| Crystal | Space group | System | Method | Remark | Result |
|---|---|---|---|---|---|
| bilayer of α-In2Se3-type Ga2Te3 (fourfold side down) in AbBcA CaAbC stacking | - | stacking order: bottom → top, anions: uppercase | rev-vdW-DF2 | not checked against measurements; rough, as the gap is nearly or fully closed; a layer's own planes slip at some shifts, so it may keep its form only by symmetry | Δφ (electrostatic potential in vacuum, above minus below) -803.0 mV; rigid-layer shear mode frequency 11.2 cm-1; rigid-layer breathing mode frequency 20.1 cm-1 |
| monoclinic ZrO2 | - | Nb_Zr-Ge_Zr pair, charge 0, spin 1/2, about C1 symmetry, nucleus: O with 1 Ge at 1.84 Å and 2 Zr at 2.07 to 2.17 Å, 1.84 Å from the atom with the most spin | r2SCAN on HSE06 geometries | this charge is never the stable one | oxygen-17 quadrupole coupling constant (QCC) -3.76 MHz; Voronoi spin population of the atom 0.079 electrons |
| ordered Hf0.5Zr0.5O2 | Pc, No. 7 | V_O-Mg_Hf pair, polar orthorhombic phase, Hf and Zr in alternate (001) planes, charge +1, spin 1/2, on the O site with 2 Hf and 1 Zr at a mean 2.11 Å, about C1 symmetry, nucleus: Zr with 7 O at 2.10 to 2.22 Å, 2.15 Å from the atom with the most spin | HSE06 hybrid DFT | this charge is never the stable one | C_Q(⁹¹Zr) 13.9 MHz; asymmetry of the EFG tensor 0.28; Voronoi spin population of the atom -0.012 electrons; site-projected net spin of s character (PAW sphere) -0.003 electrons; p-projected spin magnetization within the atom's PAW sphere -0.001 electrons; d contribution to the site's PAW-sphere spin magnetisation -0.010 electrons |
| hafnon (HfSiO4) | - | V_O-La_Hf pair, charge -1, atom: O with 1 Si at 1.60 Å, 1 Hf at 2.16 Å and 1 La at 2.35 Å, 2.4 Å from the defect | r2SCAN ΔSCF | such values missed their lab check | ΔBE(O 1s) vs. defect-free bulk -0.74 eV; O 1s BE shift due to initial-state effects, relative to the perfect lattice -0.76 eV; final-state term of the O 1s CLS (referenced to the defect-free bulk) 0.02 eV |
| a-InGaZnO4 terminated by OH at an areal density of 6.9 nm⁻² | - | band of the symmetric C-H stretch of CH3 bonded to Al (2 modes per cell) at the reacting site before the step O-H* + O-AlMe2* → (O)2AlMe* + CH4 (earlier: AlMe3 monomer binds at O-H and loses Me as CH4), 1.2 nm² per periodic cell | rev-vdW-DF2 | not checked against measurements; one small patch, and a learned potential made the glass | I_IR per cell (E ⊥ surface) 4.5 km/mol |
| Si0.5Ge0.5(100) with OH at each dimer's Si site and H at its Ge site, arranged on alternate sides of the dimer row | - | band of the rock of CH3 bonded to Si (the 3rd highest in wavenumber of 3 such; one mode per cell) at the reacting site after the step O-H* + SiMe3(NMe2) → O-SiMe3* + HNMe2, 1.2 nm² per periodic cell | rev-vdW-DF2 | not checked against measurements; one random arrangement of the alloy; the product may have lower forms | I_IR per cell (E ⊥ surface) 0.0 km/mol |
| amorphous In-Ga oxide (In:Ga = 2:1) | - | O atom (bonded to 3 In and 1 Ga; 3.28 Å from the defect) at an O vacancy (charge 0; the missing O was bonded to 3 In; nearest metals In at 1.7 Å, In at 2.0 Å, In at 2.2 Å, In at 3.2 Å and In at 3.3 Å) | r2SCAN meta-GGA | not checked against measurements; a learned potential made the glass; with the core hole its sign may differ | O 1s binding energy shift without final-state effects, relative to the O average in the defect-free film 0.28 eV; defect-induced initial-state shift in the O 1s binding energy of the same atom 0.10 eV |
| single antimony adatom at a close-packed step of Cu(100) | - | - | transition-state theory on r2SCAN+rVV10 | this method missed its lab check on barriers | jump rate per path parallel to the step at its foot, 25 °C 1.6e+07 s⁻¹; jump rate per path parallel to the step at its foot, 100 °C 1.7e+08 s⁻¹; jump rate per path parallel to the step at its foot, 250 °C 2.6e+09 s⁻¹; jump rate per path parallel to the step at its foot, 400 °C 1.2e+10 s⁻¹ |